Compound; Symmetry; System; experimental value; Method; Remark; Result
In8GeSiO16; #2; at 2 GPa; -; MACE-MPA-0+D3(BJ) (machine-learned potential); -; volume per atom 13 Å^3/atom
CuVOTe; P4/nmm; -; -; CHGNet 0.3.0 (machine-learned potential); -; softest optical mode frequency at q = 0 (negative if unstable) -129.6 1/cm
InBNSb; #8; at 1.5 GPa; -; PBE+D3(BJ); -; "longest In–X distance (X = first-shell neighbor) 2.366 Å; relative change in volume ΔV/V0 -4.282 %"
TiZrO4; Cmmm; -; -; SevenNet-0 (machine-learned potential); -; volume per atom 12 Å^3/atom
PbGeO2; #36; -; -; rev-vdW-DF2; -; theoretical energy band gap 1.6 eV
Al3As2Sb; #44; -; -; DFT (PBE); -; softest optical mode frequency at q = 0 (negative if unstable) 74.75 1/cm
WNb2; #164; +1% biaxial strain in the (0001) plane; -; PET-OMAD-S (machine-learned potential); without LO-TO splitting; ω_max(Γ) 187 1/cm
Pd2Ni2SiGe3; #6; -; -; DFT (PBEsol); -; DOS within ~0.2 eV of EF 0.303 states/eV per atom
gallium phosphate; #82; -; -; WC; doubtful; hole effective mass mh* harmonically averaged over directions 4.620 m₀
Ta2WMo2; Fmmm; +3% biaxial strain in the (001) plane; -; DFT (PBEsol); -; "longest W–X distance (X = first-shell neighbor) 2.864 Å; perpendicular strain ε⊥ along the (001) normal -2.803 %"
rutile tin dioxide; -; +1.5% uniaxial strain along [001]; "unstrained SnO2 (P42/mnm): density = 6.99 g/cm³; unstrained SnO2 (rutile, P42/mnm): a = 4.736, c = 3.185 Å"; DFT (PBEsol); -; "unit-cell edge length a 4.747 Å; unit-cell parameter c 3.265 Å; calculated density 6.803 g/cm³; avg. NN distance rNN 2.059 Å; shortest O nearest-neighbour distance 2.059 Å; longest O–X distance (X = first-shell neighbor) 2.085 Å"
Al3P2As; P3m1; +0.5% uniaxial strain along [0001]; -; DFT (PBEsol); without LO-TO splitting; ω_max(Γ) 431 1/cm
WMoSe2Te2; #6; +3.6% shear strain between [100] and [010]; -; PBE+D3(BJ); -; "avg. NN distance rNN 2.608 Å; shortest Mo nearest-neighbour distance 2.513 Å; longest Mo–X distance (X = first-shell neighbor) 2.893 Å"
In2PAs; #6; Pm order with 56% unlike pairs; -; TPSS; doubtful: it includes the strain energy of another functional's geometry; relative energy taking the Pm atomic ordering with 44% unlike-species pairs as zero -1.696 meV atom⁻¹
Lu2AuAlSe5; P3m1; at 1 GPa; -; RPBE; -; theoretical energy band gap 0.0 eV
GaInO3; #8; -; -; MACE-MPA-0 (machine-learned potential); -; ΔEf -1.8 eV/atom
Ta2NbN3; #174; -2.4% biaxial strain in the (0001) plane; -; DFT (PBE); -; volume per atom 11 Å^3/atom
Ga2Al3P3As2; Cm; -1.5% biaxial strain in the (100) plane; -; PBE+D3; -; hole effective mass mh* harmonically averaged over directions 0.246 m₀
Cd2HgF6; #71; -; -; DFT-LDA; -; softest optical mode frequency at q = 0 (negative if unstable) 79.51 1/cm
TiV2RuO6; #146; -0.5% biaxial strain in the (0001) plane; -; MACE-MPA-0 (machine-learned potential); -; volume per atom 11 Å^3/atom
NbMo3S8; #187; +3% biaxial strain in the (0001) plane; -; GFN1-xTB (tight binding); doubtful: it relaxed to a cell whose proportions differ from the given one's by over 8%; "DOS within ~0.4 eV of EF 0.252 states/eV per atom; strain energy 16.75 meV atom⁻¹; half-trace of the in-plane stress tensor (compression negative) 4.827 GPa"
PbZr3O4F6; Fm-3m; at 12 GPa; -; DFT (PBEsol); -; conduction-band effective mass 0.99 m₀
V2RuFe; #123; -; -; DFT (PBE); -; volume per atom 13 Å^3/atom
CdPbZr2S6; #25; -; -; DFT (r2SCAN); doubtful; conduction-band effective mass 0.50 m₀